According to r2SCAN+rVV10//rev-vdW-DF2, SiH$_{2}$I$_{2}$* → SiHI$_{2}$* + H* over Si-terminated CoSi$_{2}$(111) in the presence of 3.6 CO per nm² (lateral cell area: 1.12 nm²) (remark: the same calculation in rev-vdW-DF2 missed its lab check on clean surfaces' barriers; the clean surface's value is doubtful) has an energy of the transition state less that on the clean surface, both relative to the gas of 0.34 eV.

According to RPBE//r2SCAN+rVV10, the ligand transfer F* + AlCl(CH3)2 → CH3* + AlFCl(CH3), which hands CH3 to a top Hf atom (originally bonded to 6 F; already with 2 CH3 in place of as many F) on HfF4(100) (1.52 nm² cell) (remark: not checked against measurements) has an adsorption energy before reaction (negative if bound) of -0.15 eV and a reaction energy (from the separated reactants to the separated products, in the surface's lowest form found) of 1.45 eV.

According to HSE06 hybrid DFT, H interstitial in amorphous Sn-Zn-O (Sn:Zn = 2:1) (4-site average, local environment 1 Sn + 1 Zn) (remark: a learned potential made the glass; not checked against measurements; in r2SCAN it would probably ionise first at most sites; a larger cell would probably lower r2SCAN's barrier at some sites) has a lowest single-hop barrier (charge -1, H moves among the metals) of 0.76 eV.

At the r2SCAN molecular dynamics level, the recoil ejection of AlF from the surface of fluorinated α-Al2O3(0001), with 15.3 bridging F per nm², then modified (O replaced by 2 F: 2.9 per nm²) (AlF given 6.767 eV along the outward surface normal as one unit, bound by 5 Al-F bonds, Al 1.35 Å beneath the top atom, 1.37 nm² cell, T = 0 K, one MD run, leaving fragment counted as the kicked atoms and any ligands that stayed on them, without those that detached) (remark: may be off, as the trajectory didn't conserve energy well) shows a magnetic moment within the departing fragment's atomic spheres (at 164.28 fs) of 0.00 μB and a magnetic moment within the departing fragment's atomic spheres (at 221.28 fs) of 0.00 μB.

According to binary-encounter-Bethe (BEB) theory on G0W0 levels//ωB97X-D3(BJ), gaseous RuBr2(CO) (name: dibromo(carbonyl)ruthenium) (remark: not checked against measurements) has a peak total electron-impact ionization cross section of 17.0 Å² and an electron energy at the peak of the ionization cross section of 70 eV.

At the transition-state theory with Eckart tunneling on PW6B95-D3(BJ)//ωB97X-D3(BJ) level, the gas-phase protonolysis Mo(N(CH$_{3}$)$_{2}$)4 + N$_{2}$H$_{4}$ → Mo(N(CH$_{3}$)$_{2}$)3(NH$_{2}$NH) + HN(CH$_{3}$)$_{2}$ (remark: the same calculation in ωB97M-V missed its lab check on rates) shows a log10 of the rate constant in cm³ molecule⁻¹ s⁻¹ (100 °C, high-pressure limit) of -21.6, a log10 of the rate constant in cm³ molecule⁻¹ s⁻¹ (200 °C, high-pressure limit) of -20.2, a log10 of the rate constant in cm³ molecule⁻¹ s⁻¹ (300 °C, high-pressure limit) of -19.2 and a log10 of the rate constant in cm³ molecule⁻¹ s⁻¹ (400 °C, high-pressure limit) of -18.4.

At the LAK with a full core hole on r2SCAN geometries level, an O atom (neighbours Zn at 1.92 Å (which has 4 O), In at 2.10 Å (4 O), In at 2.14 Å (5 O), Zn at 2.27 Å (5 O)) in non-crystalline In–Ga–Zn oxide with [In]:[Ga]:[Zn] = 1:1:4 (non-defective cell, melt-quench realization 5, spectrum broadened by 1 eV, photon energies calibrated using the experimental ZnO peak) (remark: such values missed their lab check; a learned potential made the glass) shows an onset of the O K-edge absorption (where the cross-section reaches 0.25 Mb) of 531.76 eV, a centroid of the O K-edge absorption (over 528 to 548 eV) of 538.32 eV, a peak energy of the O K-edge absorption (1st of 4 peaks) of 533.0 eV, a peak energy of the O K-edge absorption (2nd of 4 peaks) of 535.6 eV, a peak energy of the O K-edge absorption (3rd of 4 peaks) of 540.9 eV and a peak energy of the O K-edge absorption (4th of 4 peaks) of 545.6 eV.

At the HSE06 hybrid DFT level, a cobalt-on-bismuth substitution in BiSbTe$_{3}$ [P2/m] (ordered alloy) (remark: a further charge may be stable; this method missed its lab check) shows a highest stable charge of 0.00 e.

At the HSE06 hybrid DFT level, a sulfur-on-oxygen substitution in HZO [Pc] (polar orthorhombic phase, Hf and Zr in alternate (001) planes, charge -1, spin 1/2, on the O site with 1 Hf and 2 Zr at a mean 2.11 Å, about C1 symmetry, nucleus: Zr with 7 O at 2.01 to 2.34 Å, 3.83 Å from the atom with the most spin) (remark: hardly checked against measurements for such a metal; much of the isotropic part may be the PAW potential's error; the isotropic part is numerically unsure by about 3 MHz; the orbital term is left out, and may be large; the isotropic part lacks core polarization) shows an isotropic ⁹¹Zr hyperfine coupling a of 5.05 MHz.

At the ωB97M-V/SMD//B3LYP-D4 level, the Si-Si bond-breaking attack of HF$_{2}$⁻(aq) on the Si(SiH$_{3}$)F$_{2}$-SiH$_{3}$ cluster model of silicon (2 additional explicit water molecules, 1 M etchant, associative mechanism) (remark: this method missed its lab check; in ωB97M-V/SMD it lies below a neighboring minimum, so is no barrier from that side) shows a Gibbs energy of the first transition state relative to the separated reactants (Si-F forms, 25 °C) of 14.2 kJ/mol and a Gibbs energy of the third transition state relative to the separated reactants (Si-O forms and 3 H transfers, 25 °C) of 47.0 kJ/mol.

According to DFT (PBEsol), a single Fe adatom at a close-packed step of V(110) (remark: the same calculation in r2SCAN+rVV10 missed its lab check on metal adatoms; the adatom is metastable, as it's lower once it enters or rearranges the surface; functionals disagree on its spin) has an adsorption energy at the step's foot, from the free atom (negative if bound) of -5.705 eV.

According to one-shot HSE06 on r2SCAN+rVV10 orbitals and geometries, a free-standing (001) film of 6 cation layers cut from monoclinic (P21/c) ZrO2 (2×1 cell, bare, doped with 2 In for Zr and 1 O vacancy per 54 Å² cell, dopants in the middle layers) (remark: not checked against measurements; the doped film is only metastable) has a solution energy (taking up bixbyite In2O3 and giving off monoclinic ZrO2) of 0.949 eV per In.

At the LAK on r2SCAN geometries level, an O atom (bonded to 5 Zn; 2.49 Å from the defect) at interstitial H (charge +1; as a hydroxyl; nearest metals Zn at 2.2 Å, Zn at 2.3 Å, Zn at 2.5 Å, Zn at 2.7 Å and Zn at 2.7 Å) in amorphous In-Zn oxide (In:Zn = 1:3) (remark: such values missed their lab check; a learned potential made the glass) shows a quadrupole coupling C_Q of ¹⁷O of -1.94 MHz.

According to LAK on r2SCAN geometries, a Ga atom (neighbours O at 1.87, 1.91, 1.96 and 2.24 Å; H at 1.64 Å; nearest metal Ga at 2.81 Å; 1.64 Å from the defect) at an O vacancy holding one H (charge +1; as H on metal; the missing O was bonded to 2 In and 2 Ga; nearest metals Ga at 1.8 Å, In at 2.2 Å, Ga at 2.3 Å, In at 2.4 Å and Ga at 3.4 Å) in amorphous In-Ga oxide (In:Ga = 2:1) (remark: such values missed their lab check; a learned potential made the glass; the structure isn't a minimum in HSE06; the sign means little, as η is near 1) has a quadrupole coupling C_Q of ⁷¹Ga of 18.9 MHz and a field-gradient asymmetry η of 0.94.

According to r2SCAN on r2SCAN+rVV10 geometries, a surface O atom (bonded to 2 Zr, and to Si of the adsorbate; level with the adsorbate-free surface's top heavy atom) beside reacted SiMe3Cl (split into C3H9Si (on O) and Cl (on Zr)) on F-terminated monoclinic ZrO$_{2}$(001) (7.5 bridging F/nm²) (coverage 0.93 × 10¹⁴ cm⁻²) (remark: other products may be lower) has a Bader charge of O (ground state) of -1.46 e and a Bader charge of O (with the core hole, counting its charge) of -0.89 e.

At the r2SCAN+rVV10 level, a P4mm PbZr$_{0.5}$Ti$_{0.5}$O$_{3}$(001) slab between two LaO-terminated LaNiO$_{3}$(001) electrodes held at the same potential (17 cation monolayers, terminated by (Zr,Ti)O$_{2}$ planes, ordered alloy, strained cubic perovskite LaNiO$_{3}$ fitted to the film, sharp single-domain model) (remark: not checked against measurements) shows a lower principal strain of the electrode to fit the film (positive if tensile) of 5.1 % and a higher principal strain of the electrode to fit the film (positive if tensile) of 5.1 %.

At the HSE06 hybrid DFT level, N on O's site with added H near the interface of amorphous Al2O3 on amorphous InGaZnO4 (2.7 Å into the amorphous InGaZnO4 from interface 2) (remark: one site in one model; the defect moves or rebonds away from this site; an unsure charge correction; includes a wider rearrangement of the stack; not checked against measurements) shows a binding energy (positive if bound) relative to a free H atom (charge +4 before and after) of 2.91 eV.

According to r2SCAN meta-GGA, interstitial Li at the perfect basal screw dislocation in gallium(III) nitride [P6$_{3}$mc] (Burgers vector 1/3⟨11-20⟩, line along ⟨11-20⟩, core structure: shuffle set, in the middle of a six-membered ring, one defect per 12.7 Å of line) (remark: not checked against measurements) has a transition level above the bulk valence band (+1/0, at the core) of 1.64 eV and a transition level above the bulk valence band (0/-1, at the core) of 1.88 eV.

According to r2SCAN-D4/SMD//B3LYP-D4, H$_{3}$PO$_{4}$ + Al(OH)$_{2}$(AsH$_{2}$)(H$_{2}$O) → P(O)(OH)$_{2}$(OAl(OH)$_{2}$(H$_{2}$O)) + AsH$_{3}$ in water (1 M in pure H2O, no dissociation, no explicit solvent waters) (remark: checked against only a few measurements) has a Gibbs energy of reaction at 25 °C of -124.7 kJ/mol.

At the rev-vdW-DF2//r2SCAN+rVV10 level, the etch step (*O)Si(CH3)3 + HF(g) + NH3(g) → *OH + NH3(g) + SiF(CH3)3(g) (HF breaking the last Si-O back bond, with NH3 as the proton's relay) on trimethylsilylated α-cristobalite SiO$_{2}$(101) with 2.4 OSiMe3 and 2.4 OH per nm² (A = 1.63 nm² per surface cell) (remark: r2SCAN+rVV10 missed its lab check on barriers) shows an activation barrier (from the adsorbed state) of 1.16 eV, a transition-state energy (relative to the separated reactants) of -0.32 eV, a reverse barrier (from the adsorbed products) of 1.21 eV and an overall barrier (largest rise from any state to a later one, desorption included) of 1.16 eV.

According to r2SCAN+rVV10, H-terminated 4H-SiC(0001) (one H per top Si) with 6.1 H per nm² replaced by Br (A = 0.98 nm² per surface cell) (remark: on the hexagonally stacked one of this polytype's two terraces) has a number of broken back bonds in the cell of 0.

At the HSE06 ΔSCF on r2SCAN+rVV10 geometries level, a surface O atom (bonded to H and In, and to Ga of the adsorbate; 0.8 Å above the adsorbate-free surface's top heavy atom) beside the adsorbed product of the step O-GaMe2* + H2O → O-GaMe(OH)* + CH4 (earlier: GaMe3 binds at O-H and loses Me as CH4) on hydroxylated bixbyite In2O3(111), with 3.4 bridging OH per nm² (coverage 0.56 per nm²) (remark: its lab check passed, but had no case like this; the product may have lower forms) shows a core-level O 1s binding energy (from the vacuum level of the adsorbate-free surface, calibrated to one measured line) of 536.04 eV and a core-level O 1s binding-energy shift (relative to the substrate's own line) of 2.21 eV.

At the HSE06 hybrid DFT level, oxygen vacancy in amorphous In–Zn–O (In:Zn = 1:2) (simulation cell of 156 atoms, sample ID 5) (remark: a learned potential made the glass; not checked against measurements; corrected for the glass's own relaxation) shows a long-range migration barrier from the deepest site (charge +2) of 1.56 eV.

At the r2SCAN+rVV10 level, P42/nmc tetragonal Hf$_{0.5}$Zr$_{0.5}$O$_{2}$ containing 6.25% gallium and 6.25% phosphorus on the metal sites (zero stress, one Hf$_{14}$Zr$_{14}$Ga$_{2}$P$_{2}$O$_{64}$ special quasirandom structure (SQS)) (remark: the tetragonal cell is distorted, and is tetragonal only on average) shows a volume per cation site of 33.24 Å³.